r2SCAN meta-GGA predicts that migration of the copper interstitial in zincblende SiC (path: the lowest for long-range travel, charge +1) (remark: not checked against measurements) has a lowest eigenvalue of the saddle-point elastic dipole tensor relative to the orientation-averaged ground state (positive for lattice expansion) of -4.3 eV, a middle principal value of the elastic dipole difference between the transition state and the orientational average of the ground state, positive for expansion of 6.2 eV and a maximum eigenvalue of the elastic dipole difference P_saddle − ⟨Pgs⟩, with ⟨ ⟩ the average over orientations (positive = expansive) of 6.2 eV.